Simulation summary

| Formula | Space group | System | Functional | Remark | Result |
|---|---|---|---|---|---|
| amorphous In-Zn-O with In:Zn = 5:1 | - | In atom (bonded to 6 O at 2.04 to 2.44 Å), pristine, quenched model 7 | HSE06 on r2SCAN geometries | such values missed their lab check, which had only other elements; a learned potential made the glass | ¹¹⁵In NMR quadrupolar coupling parameter C_Q -390 MHz |
| the aqueous cleavage of the Si-C bond of Si(OH)-CH2 at a corner of the cage Si4(CH2)6, whose other corners bear H (a cluster model of SiC) by water | - | 3 further explicit waters, in pure water, an alternative to the lowest path found, associative path | ωB97M-V/C-PCM//B3LYP-D4 | this method missed its lab check | ΔG‡ at 25 °C (maximum rise in G from the reactants or any prior minimum) 219.7 kJ/mol |
| reaction Ni(iPr-amd)2* → Ni(iPr-amd)* + iPr-amd* on Al/Ni-terminated NiAl(110) precovered with 1.8 CH3CH(CH2)CH3 per nm² | - | 1.64 nm² cell, iPr-amd: N,N'-diisopropylacetamidinate | r2SCAN+rVV10//rev-vdW-DF2 | the same calculation in rev-vdW-DF2 missed its lab check on clean surfaces' barriers; the barrier may be far too high, as the path may not begin at the reactant's lowest pose; the surface itself rearranges; the layer rearranges into a higher form than its reference, and a lower one may exist; the clean surface was searched harder than the layer; it binds differently on the clean surface | ΔEa,app (covered − clean), with gas-phase reference states 1.92 eV |
| cubic AlMo₃ | Pm3̄n | Ca_Al | RPBE on r2SCAN geometries | not checked against measurements | solution energy of Ca relative to bulk Ca and bulk Al 4.73 eV |
| W(110)/a-HfO₂/W(110) MIM structure with 6.2 added oxygen atoms per nm² | - | O atom (bonded to 1 Al at 1.82 Å, 1 Hf at 2.05 Å and 1 W at 2.12 Å; bonded to the added Al; 1.3 Å outside the electrode's outer plane) at Al on W's site (in the electrode's outer plane) in a stack | r²SCAN | one small model of the interface; the stack has a lower, rebuilt form | oxygen net charge from Bader partitioning of the ground-state density -1.46 e |
| hydroxylated cubic bixbyite In₂O₃(111) with 3.4 bridging OH groups per nm² | - | reaction O-H* + Ti(OiPr)4 → O-Ti(OiPr)3* + iPrOH (first ligand exchange), slab model with a 1.78 nm² lateral cell | r2SCAN+rVV10 | a more strongly bound state lies off this path | ΔE_ZPE of the intrinsic activation barrier (adsorbed state → TS) 0.01 eV; zero-point correction to E_ads before reaction 0.00 eV |
| OsAl | Pm-3m | interstitial N next to a vacancy of Os | PBEsol + defect scattering theory | not checked against measurements; spin-orbit coupling would change it | dilute-limit defect resistivity per at.% 10.6 μΩ cm per at.% |
| [Cr(C₃H₂O₄)₂(H₂O)₂]⁻ anion in water | - | octahedral, quartet, ligand bound by 4 carboxyl O; ligand, in any protonation state: malonate | B3LYP-D4/C-PCM with no outer waters | - | highest harmonic vibrational frequency 3808 cm-1 |
| GaP | - | Ru_Ga, most favourable atomic arrangement for each defect charge | HSE | not checked against measurements | (0/+) CTL above the VBM 0.86 eV; pressure coefficient of the (+1/0) charge transition level with respect to the valence band edge -6 meV/GPa; ∂(E_CBM − ε(+1/0))/∂P -14 meV/GPa |
| Hf₀.₇₅Zr₀.₂₅O₂:Ga (Pca2₁, 12.5% cation-site substitution, 3.12% of O sites vacant for charge balance) | - | stress-free, single Hf₂₁Zr₇Ga₄O₆₂ special quasirandom structure, collective polarization reversal through the Pbcm intermediate with oxygen crossing the cation planes | GGA-PBEsol | not checked against measurements; includes an atom's hop to another site | ferroelectric switching energy barrier 148.2 meV per formula unit; energy of the switched state referenced to the as-built state, dopants staying on the same sites 16.8 meV per formula unit; Psp (half the switching charge along c) 75.8 μC/cm² |
| HF-assisted H₂O₂ oxidation of the Si-Si bond of the Si model cluster SiHF₂-SiH₃ in aqueous solution | - | microsolvated by 3 additional waters, 1 M etchant with its components preassociated, oxidation via a stepwise route | LC-ωPBE-D3(BJ)/SMD//B3LYP-D4 | this method missed its lab check | ΔG of the reactant complex vs. separated reactants (25 °C) 21.4 kJ/mol; free energy of the adduct intermediate relative to the isolated reactants at 25 °C 35.4 kJ/mol; relative Gibbs energy of transition state 2 (separated reactants = 0), formation of 2 Si–O bonds, cleavage of Si–Si and O–O, 25 °C 74.9 kJ/mol; Gibbs free energy of the product complex relative to the separated reactants at 25 °C -540.0 kJ/mol |
| HfO₂:Pr (Pca2₁, 18.8% cation-site substitution, 4.69% of O sites vacant for charge balance) | - | stress-free, Hf₂₆Pr₆O₆₁ SQS supercell, one configuration | HSE | the polar phase is strongly distorted | mean static relative permittivity at constant strain 23.3; static k value along the long a-axis at fixed strain 21.6; κ along b (static, fixed strain) 23.9; polar-axis (c) static dielectric constant, strain-clamped 24.3 |
| o-HfO₂ | Pca2₁ | As_O, Wyckoff 4a site, coordinated by 3 Hf and 1 O, mean neighbour distance 2.21 Å | HSE | - | d_min(As–O), q = +7 1.80 Å; off-centre displacement of the As atom at charge +7 1.76 Å |
| 4H-CSi | - | vanadium substitutional on Si complexed with a Be substitutional on Si, 4H polytype, charge -2, spin 1/2, on the hexagonal site of Si and the quasi-cubic site of Si, about Cs symmetry, nucleus: C with 2 Si at 1.83 Å, 1 V at 1.85 Å and 1 Be at 1.96 Å, 1.85 Å from the atom with the most spin | HSE | - | A(¹³C) principal value (smallest in magnitude) -21.4 MHz; middle principal component of the carbon-13 HFC tensor (ordered by magnitude) -21.6 MHz; largest-magnitude principal value of the ¹³C hyperfine tensor -31.3 MHz; core contribution to A_iso(¹³C) 9.30 MHz |
| Si₃H₈* → SiH₃SiH₂* + SiH₃* on tetragonal MoSi₂(112) (Si-terminated) with 2.4 (CH₃)₃CN/nm² preadsorbed | - | slab area 1.65 × 10⁻¹⁴ cm² per cell | r2SCAN+rVV10//rev-vdW-DF2 | not checked against measurements | ΔE of reaction with adsorbates at infinite separation -0.79 eV |
| reaction AlH3(N(CH3)3)* → AlH3* + N(CH3)3* on Al-terminated RuAl(100) precovered with 2.5 Me-amd per nm² | - | 1.61 nm² cell, Me-amd: N,N'-dimethylacetamidinate | harmonic transition-state theory on RPBE//rev-vdW-DF2 | only an estimate, as no saddle converged; may be too fast, as any rise to the separated fragments isn't counted | log10 of the forward rate coefficient in s⁻¹ at 200 °C 13.0; log10 of the forward rate coefficient in s⁻¹ at 300 °C 13.1; log10 of the forward rate coefficient in s⁻¹ at 400 °C 13.1 |
| tetragonal (P42/nmc) ZrO2 with Ga on 6.25% of the cation sites and compensating vacancies on 1.56% of the O sites | - | clamped to the polar phase's (111) plane at -3% biaxial strain, in its own lowest orientation, one quasi-random Zr30Ga2O63 cell | r²SCAN | not checked against measurements; the tetragonal cell has distorted in this method | longest edge of the pseudocubic cell 5.296 Å |
| gas-phase ligand exchange TiHCpCl2 + AlH3 → TiH2CpCl + AlH2Cl | - | - | collision-limit rate theory on r2SCAN-D4//ωB97X-D3(BJ) | not checked against measurements; no saddle was found, and the real rate may be far lower; the pair may be trapped as a complex | log10 of an upper limit on the rate constant (cm³ molecule⁻¹ s⁻¹) at 100 °C in the high-pressure limit -13.3; log10 of an upper limit on the rate constant (cm³ molecule⁻¹ s⁻¹) at 200 °C in the high-pressure limit -12.2; log10 of an upper limit on the rate constant (cm³ molecule⁻¹ s⁻¹) at 300 °C in the high-pressure limit -11.5; log10 of an upper limit on the rate constant (cm³ molecule⁻¹ s⁻¹) at 400 °C in the high-pressure limit -10.9 |
| amorphous In-Zn oxide (In:Zn = 1:3) | - | O atom (bonded to 2 In and 2 Zn; 3.28 Å from the defect) at an O vacancy with one H 2.5 Å away (charge -1; as H on metal; the missing O was bonded to 1 In and 3 Zn; the metals nearest to the vacant site are Zn at 1.5 Å, Zn at 1.7 Å, In at 2.1 Å, Zn at 2.1 Å and Zn at 3.1 Å) | HSE06 on r2SCAN geometries | such values missed their lab check; a learned potential made the glass; it may ionize in a larger cell; metals trap two of the electrons, and in HSE06 such forms are almost never as stable as charge +1 | ¹⁷O quadrupolar coupling constant C_Q -3.39 MHz |
| wurtzite ZnO(0001) sandwiched between short-circuited Co(0001) electrodes | - | 8 cation planes thick, hcp Co strained to fit the film, abrupt single-domain model, at the interface that the polarization points away from | r2SCAN+rVV10 | not checked against measurements; an electrode reconstructed | interfacial O–Co contact density (O in the film, Co in the electrode) 19.4 per nm²; shortest O(film)–Co(electrode) distance 2.02 Å; avg. contact length, film O to electrode Co 2.19 Å; interfacial Zn–Co contact density (Zn in the film, Co in the electrode) 16.6 per nm²; shortest Zn(film)–Co(electrode) distance 2.74 Å; avg. contact length, film Zn to electrode Co 2.83 Å |
| adsorbate-free Cu(111) | - | Si atom (bonded to 2 O and 2 C) of intact adsorbed SiMe2(OMe)2, surface coverage 1.14 nm⁻² | PBEsol ΔSCF on r2SCAN+rVV10 geometries | its lab check passed, but had no case like this; the hole is probably overscreened in this small cell | Si 2p3/2 core-level binding energy relative to EF (calibrated against one experimental peak) 102.09 eV |
| a-Ru₂₄Ta₃₆C₄₀ | - | structure obtained by quenching the liquid | r2SCAN on PBEsol geometries | some light atoms bonded to each other; one sample is partly crystalline; a learned potential made the glass | DOS(EF) 0.42 states/(eV atom) |
| (111)-oriented CaF₂ surface | - | ligand transfer F* + Hacac → acac* + HF, which hands acac to a top Ca atom (originally bonded to 7 F), periodic surface cell, 1.52 nm² in area | transition-state theory on r2SCAN+rVV10 | this method missed its lab check on barriers; a lower path may exist; the products lie above the transition state | log10 of the rate of passing over the activation barrier in s⁻¹ per available site, gas reactant at 1 Torr, 150 °C 1.3; log10 of the rate of passing over the activation barrier in s⁻¹ per available site, gas reactant at 1 Torr, 250 °C 1.0; log10 of the rate of passing over the activation barrier in s⁻¹ per available site, gas reactant at 1 Torr, 350 °C 0.8; log10 of the rate constant (s⁻¹) from the adsorbed state at 150 °C 4.5; log10 of the rate constant (s⁻¹) from the adsorbed state at 250 °C 6.0; log10 of the rate constant (s⁻¹) from the adsorbed state at 350 °C 7.1 |
| chlorinated α-Al2O3(0001), with 5.1 terminal Cl and 5.1 bridging OH per nm² | - | reaction O-H* + BCl3 → O-BCl2* + HCl (first ligand exchange), 1.37 nm² cell | r2SCAN+rVV10 | - | ΔZPE‡ relative to the adsorbed pre-reaction complex -0.15 eV; zero-point vibrational energy (ZPVE) correction to the transition state energy with respect to the isolated reactants -0.14 eV; zero-point correction to the adsorption energy of the unreacted molecule 0.01 eV |
| CHC(C)N(ads) → CHCC(ads) + N(ads) on CoSi₂(110) with mixed Co/Si termination | - | - | rev-vdW-DF2 | - | TS C···N distance (bond cleavage) 2.15 Å; TS imaginary mode frequency with a frozen slab (absolute value) 380 cm-1; net atomic Bader charges summed over the adsorbate in the transition state -3.41 e; zero-point energy correction to the forward activation energy -0.07 eV |
| clean AlAs(001) with the β form of the centred (4×4) reconstruction | - | reaction As4(g) → As4* (adsorption of a growth species), simulation box cross-sectional area: 1.28 nm2 | HSE06-D3(BJ)//r2SCAN+rVV10 | its k-points omit Γ, so the gap may be too wide | calculated gap between the slab's highest occupied and lowest unoccupied levels, surface states included, before adsorption 1.63 eV; vacuum-aligned HOMO energy of the slab before adsorption -5.55 eV; LUS of the slab before adsorption vs. E_vac -3.92 eV; calculated HOMO–LUMO gap of the slab with the molecule adsorbed 1.63 eV; E_HOMO (vs. vacuum) of the slab with the adsorbed molecule -5.54 eV; E_LUMO − E_vac of the slab with the molecule adsorbed -3.91 eV |
| gas-phase dissociative ionization e⁻ + Se(tBu)2 → Se(tBu) + tBu⁺ + 2 e⁻ | - | - | CCSD(T)//ωB97X-D3(BJ) | not checked against measurements | thermodynamic threshold energy at 0 K 9.26 eV |
| a-LaAlO₃ | - | reaction La-O + HCl → La-Cl + H-O of one molecule with one La-O bond, single representative site, r(La–O) = 2.43 Å, 8 O on the attacked La, 4 La on the leaving O, angles to the bond 103°/105°/110° | PBE0-D3(BJ) on r2SCAN+rVV10 geometries | a learned potential made the glass | calculated Γ-point band gap of the cell before the molecule is introduced 5.87 eV |
| V_O near the SiO₂/relaxed Si₀.₂₅Ge₀.₇₅(001) interface | - | within amorphous SiO₂ at 4.4 Å from interface 2, bonded neighbors of site: 2 Si, EF − EV(Si₀.₂₅Ge₀.₇₅) = 0, vs. molecular O₂ | r²SCAN | one site in one model; not checked against measurements | defect formation energy in charge state 0 5.41 eV |
| wurtzite AlN | P63mc | Si on Al's site next to interstitial N, charge +1, spin 1/2, about Cs symmetry, nucleus: Al with 5 N at 1.90 to 2.17 Å, 2.17 Å from the atom with the most spin | r2SCAN on HSE06 geometries | the sign means little, as η is near 1 | e²qQ/h of ²⁷Al -3.44 MHz |
| Al(CH₃)₃F* → Al(CH₃)₂F* + CH₃* on Pt(111) | - | - | harmonic transition-state theory on RPBE//rev-vdW-DF2 | a bond is so stretched that an adsorbate may be little more than its pieces | log10 of the forward rate coefficient in s⁻¹ at 200 °C 10.6; log10 of the forward rate coefficient in s⁻¹ at 300 °C 10.9; log10 of the forward rate coefficient in s⁻¹ at 400 °C 11.2; log10(k_rev/s⁻¹) at 300 °C, per site at unit coverages 3.2 |
| SiH₃Cl* → SiH₂Cl* + H* step on Si-terminated NbSi₂(101̄2) at a CH₃O precoverage of 7.8 nm⁻² | - | slab area 1.53 × 10⁻¹⁴ cm² per cell | harmonic transition-state theory on r2SCAN+rVV10//rev-vdW-DF2 | the same calculation in rev-vdW-DF2 missed its lab check on clean surfaces' barriers; the surface itself rearranges; the layer rearranges into a higher form than its reference, and a lower one may exist; the barrier may be far too high, as the top wasn't joined to the reactant; no saddle, as the path falls straight to the products | log10(k_rev/s⁻¹) at 300 °C, per site at unit coverages 4.7; decadic logarithm of the reactive sticking coefficient at 300 °C in the absence of blocking by the layer -10.1 |